Simulation summary

crystal	functional	remark	result
single Sb adatom on uncoated NiAl(110)	transition-state theory on RPBE with r2SCAN+rVV10's prefactor	the same calculation in r2SCAN+rVV10 missed its lab check on barriers	rate constant k<sub>hop</sub>(25 °C) per path, easiest direction 26000 s⁻¹; rate constant k<sub>hop</sub>(100 °C) per path, easiest direction 1.1e+06 s⁻¹; rate constant k<sub>hop</sub>(250 °C) per path, easiest direction 7.3e+07 s⁻¹; rate constant k<sub>hop</sub>(400 °C) per path, easiest direction 7.6e+08 s⁻¹
one adsorbed In atom on an Pt(111) substrate	transition-state theory on r2SCAN+rVV10	this method missed its lab check on barriers; the program warned about an electronic state	rate constant k<sub>hop</sub>(25 °C) per path, easiest direction 2.2e+10 s⁻¹; rate constant k<sub>hop</sub>(100 °C) per path, easiest direction 5.1e+10 s⁻¹